Calculated properties

the RPA on a reaction (on r2SCAN's orbitals) predicts that Cs2H8Ru (space group C2/c) (reaction: emptying_H2) has a RPA H2 removal energy averaged over the entire H2 content of 0.48 eV per molecule.